Simulation summary

We ran LAK on r2SCAN geometries on an O atom (bonded to 2 In and 1 Ga at 1.82 to 2.32 Å) in InGaZnO4 quenched into the amorphous state at 270 K ps⁻¹ (pristine, quenched model 6) (remark: such values missed their lab check; a learned potential made the glass; the sign means little, as η is near 1) and found that its quadrupole coupling C_Q of ¹⁷O is -4.68 MHz.